Calculated properties

With r2SCAN, we obtain for a self-trapped hole in Si2(CN2)N2 (Aea2) a self-trapping energy E_ST of 0.30 eV, a level position above the VBM of 0.79 eV and a lattice distortion energy of 0.49 eV.